Compound & System & Theory & Remark & Result \\
\hline
pristine W(110) & HfCl4 adsorbed on a full inhibitor layer of 1,3-dimethylimidazol-2-ylidene (bound by IMe → C5H7N2* + ½ H2; 3.4 per nm²), less one molecule per cell,, 1.48 nm² cell & transition-state theory on rev-vdW-DF2//r2SCAN+rVV10 & not checked against measurements; a better pose may have been missed; with estimated vibrations & Arrhenius activation energy of molecular desorption (250 °C) 0.47 eV; log10 of the rate constant of molecular desorption in s⁻¹ (150 °C) 10.9; log10 of the rate constant of molecular desorption in s⁻¹ (250 °C) 12.0; log10 of the rate constant of molecular desorption in s⁻¹ (350 °C) 12.7 \\
amorphous SiO2 with 4.1 OH per nm² & Mo(CO)6 adsorbed on a full inhibitor layer of methanesulfonic acid (bound by MeSO3H + OH* → CH3SO3* + H2O; 3.4 per nm²), less one molecule per cell,, 1.45 nm² cell & transition-state theory on rev-vdW-DF2//r2SCAN+rVV10 & not checked against measurements; one patch of a glass that a learned potential made; the slab has a lower form; with estimated vibrations & Arrhenius activation energy of molecular desorption (250 °C) 0.68 eV; log10 of the rate constant of molecular desorption in s⁻¹ (150 °C) 8.3; log10 of the rate constant of molecular desorption in s⁻¹ (250 °C) 9.9; log10 of the rate constant of molecular desorption in s⁻¹ (350 °C) 10.9 \\
amorphous Al2O3 with 7.2 OH per nm² & Mo(CO)6 adsorbed on a full inhibitor layer of butanoic acid (bound by nPrCOOH + OH* → C4H7O2* + H2O; 4.5 per nm²), 1.11 nm² cell & transition-state theory on r2SCAN+rVV10 & not checked against measurements; one patch of a glass that a learned potential made; the slab has a lower form; with estimated vibrations & Arrhenius activation energy of molecular desorption (250 °C) 0.39 eV; log10 of the prefactor of molecular desorption in s⁻¹ (250 °C) 16.4; log10 of the rate constant of molecular desorption in s⁻¹ (150 °C) 11.7; log10 of the rate constant of molecular desorption in s⁻¹ (250 °C) 12.7 \\
OH-terminated amorphous HfO2 (6.7 OH nm⁻²) & methanethiol adsorbed, 1.19 nm² cell & transition-state theory on rev-vdW-DF2//r2SCAN+rVV10 & not checked against measurements; one patch of a glass that a learned potential made & Arrhenius activation energy of molecular desorption (250 °C) 0.64 eV; log10 of the rate constant of molecular desorption in s⁻¹ (150 °C) 8.8; log10 of the rate constant of molecular desorption in s⁻¹ (250 °C) 10.2; log10 of the rate constant of molecular desorption in s⁻¹ (350 °C) 11.2; log10 of the rate constant of molecular desorption in s⁻¹ (450 °C) 11.9 \\
amorphous TiO2 with 4.1 OH per nm² & tricarbonyl(trimethylenemethane)ruthenium adsorbed on a full inhibitor layer of (dimethylamino)trimethylsilane (bound by SiMe3(NMe2) + H* → SiC3H9* + C2H7N; 3.4 per nm²), less one molecule per cell,, 1.46 nm² cell & transition-state theory on optB88-vdW//r2SCAN+rVV10 & not checked against measurements; one patch of a glass that a learned potential made; with estimated vibrations & Arrhenius activation energy of molecular desorption (250 °C) 0.65 eV; log10 of the rate constant of molecular desorption in s⁻¹ (150 °C) 9.8; log10 of the rate constant of molecular desorption in s⁻¹ (250 °C) 11.3; log10 of the rate constant of molecular desorption in s⁻¹ (350 °C) 12.3 \\
amorphous Si3N4 with 4.3 NH2 and 4.3 NH per nm² & bis(ethylcyclopentadienyl)ruthenium adsorbed on a full inhibitor layer of butyltrihydroxysilane (bound by Si(nBu)(OH)3 + NH2* → SiC4H11O3* + NH3; 3.4 per nm²), 1.16 nm² cell & transition-state theory on HSE06-D3(BJ)//r2SCAN+rVV10 & not checked against measurements; one patch of a glass that a learned potential made; the slab has a lower form; with estimated vibrations & Arrhenius activation energy of molecular desorption (250 °C) 0.81 eV; log10 of the rate constant of molecular desorption in s⁻¹ (150 °C) 8.6; log10 of the rate constant of molecular desorption in s⁻¹ (250 °C) 10.4; log10 of the rate constant of molecular desorption in s⁻¹ (350 °C) 11.7 \\
Si(100)-(2×1) surface with one NH2 and one H per dimer and all NH2 groups aligned on one side of the row & butanethiol adsorbed, 1.18 nm² cell & transition-state theory on ωB97M-V//r2SCAN+rVV10 & not checked against measurements & Arrhenius activation energy of molecular desorption (250 °C) 0.47 eV; log10 of the rate constant of molecular desorption in s⁻¹ (150 °C) 10.9; log10 of the rate constant of molecular desorption in s⁻¹ (250 °C) 12.0; log10 of the rate constant of molecular desorption in s⁻¹ (350 °C) 12.7 \\
bare Mo(110) & MoCl5 adsorbed on a full inhibitor layer of butanal (bound by butanal → C4H7O* + ½ H2; 5.9 per nm²), less one molecule per cell,, 1.54 nm² cell & transition-state theory on optB88-vdW//r2SCAN+rVV10 & not checked against measurements; each molecule is taken to wait as the bound ion; the adsorbed precursor is ionized, so this holds only at about one per cell; with estimated vibrations & Arrhenius activation energy of molecular desorption (400 °C) 1.52 eV; log10 of the rate constant of molecular desorption in s⁻¹ (250 °C) 2.2; log10 of the rate constant of molecular desorption in s⁻¹ (400 °C) 5.5; log10 of the rate constant of molecular desorption in s⁻¹ (550 °C) 7.5 \\
pristine Ru(0001) & (2,4-dimethylpentadienyl)(ethylcyclopentadienyl)ruthenium adsorbed on a full inhibitor layer of bis(dimethylamino)dimethylsilane (bound by SiMe2(NMe2)2 → SiC6H17N2* + ½ H2; 1.9 per nm²), less one molecule per cell,, 1.57 nm² cell & transition-state theory on rev-vdW-DF2//r2SCAN+rVV10 & not checked against measurements; with estimated vibrations & Arrhenius activation energy of molecular desorption (250 °C) 0.97 eV; log10 of the rate constant of molecular desorption in s⁻¹ (150 °C) 7.3; log10 of the rate constant of molecular desorption in s⁻¹ (250 °C) 9.6; log10 of the rate constant of molecular desorption in s⁻¹ (350 °C) 11.0 \\
OH-terminated amorphous Ta2O5 (4.7 OH nm⁻²) & tetrakis(dimethylamido)hafnium adsorbed, 1.27 nm² cell & transition-state theory on HSE06-D3(BJ)//r2SCAN+rVV10 & not checked against measurements; one patch of a glass that a learned potential made; the slab has a lower form & Arrhenius activation energy of molecular desorption (250 °C) 2.03 eV; log10 of the rate constant of molecular desorption in s⁻¹ (150 °C) -1.3; log10 of the rate constant of molecular desorption in s⁻¹ (250 °C) 3.3; log10 of the rate constant of molecular desorption in s⁻¹ (350 °C) 6.5; log10 of the rate constant of molecular desorption in s⁻¹ (450 °C) 8.7 \\
amorphous WO3 surface bearing 4.1 OH groups per square nanometer, a model of the native oxide on W metal & tetrakis(dimethylamido)hafnium adsorbed, 1.46 nm² cell & transition-state theory on optB88-vdW//r2SCAN+rVV10 & not checked against measurements; one patch of a glass that a learned potential made & Arrhenius activation energy of molecular desorption (250 °C) 1.88 eV; log10 of the rate constant of molecular desorption in s⁻¹ (150 °C) -0.8; log10 of the rate constant of molecular desorption in s⁻¹ (250 °C) 3.5; log10 of the rate constant of molecular desorption in s⁻¹ (350 °C) 6.4; log10 of the rate constant of molecular desorption in s⁻¹ (450 °C) 8.5 \\
pristine Cu(111) & RuO4 adsorbed on a full inhibitor layer of pyrrole (bound by pyrrole → C4H4N* + ½ H2; 4.0 per nm²), less one molecule per cell,, 1.48 nm² cell & transition-state theory on rev-vdW-DF2//r2SCAN+rVV10 & not checked against measurements; with estimated vibrations & Arrhenius activation energy of molecular desorption (250 °C) 2.55 eV; log10 of the rate constant of molecular desorption in s⁻¹ (150 °C) -13.4; log10 of the rate constant of molecular desorption in s⁻¹ (250 °C) -7.6; log10 of the rate constant of molecular desorption in s⁻¹ (350 °C) -3.6 \\
AlN(0001) with 3/4 ML NH2 and 1/4 ML NH3 on the top-layer Al atoms & MoOF4 adsorbed, 1.00 nm² cell & transition-state theory on ωB97M-V//r2SCAN+rVV10 & not checked against measurements; includes a surface proton's move; the polar slab has an unscreened field & Arrhenius activation energy of molecular desorption (250 °C) 0.87 eV; log10 of the rate constant of molecular desorption in s⁻¹ (150 °C) 8.2; log10 of the rate constant of molecular desorption in s⁻¹ (250 °C) 10.2; log10 of the rate constant of molecular desorption in s⁻¹ (350 °C) 11.5; log10 of the rate constant of molecular desorption in s⁻¹ (450 °C) 12.4 \\
pristine Pt(111) & MoF6 adsorbed, 1.07 nm² cell & transition-state theory on r2SCAN+rVV10 & a structure isn't fully relaxed; its electronic state is in doubt & Arrhenius activation energy of molecular desorption (250 °C) 0.54 eV; log10 of the prefactor of molecular desorption in s⁻¹ (250 °C) 15.0; log10 of the rate constant of molecular desorption in s⁻¹ (150 °C) 8.5; log10 of the rate constant of molecular desorption in s⁻¹ (250 °C) 9.8; log10 of the rate constant of molecular desorption in s⁻¹ (350 °C) 10.6; log10 of the rate constant of molecular desorption in s⁻¹ (450 °C) 11.2 \\
hydroxylated monoclinic ZrO2(-111) facet bearing 4.5 bridging OH groups per square nanometer & MoO2Cl2 adsorbed on a full inhibitor layer of acetic acid (bound by AcOH + OH* → C2H3O2* + H2O; 4.5 per nm²), 1.33 nm² cell & transition-state theory on ωB97M-V//r2SCAN+rVV10 & not checked against measurements; with estimated vibrations & Arrhenius activation energy of molecular desorption (400 °C) 1.97 eV; log10 of the rate constant of molecular desorption in s⁻¹ (250 °C) -0.3; log10 of the rate constant of molecular desorption in s⁻¹ (400 °C) 3.9; log10 of the rate constant of molecular desorption in s⁻¹ (550 °C) 6.6 \\
bare TiN(100) surface & trimethylgallium adsorbed, 1.16 nm² cell & transition-state theory on rev-vdW-DF2//r2SCAN+rVV10 & not checked against measurements & Arrhenius activation energy of molecular desorption (250 °C) 1.12 eV; log10 of the rate constant of molecular desorption in s⁻¹ (150 °C) 5.6; log10 of the rate constant of molecular desorption in s⁻¹ (250 °C) 8.2; log10 of the rate constant of molecular desorption in s⁻¹ (350 °C) 9.9; log10 of the rate constant of molecular desorption in s⁻¹ (450 °C) 11.1 \\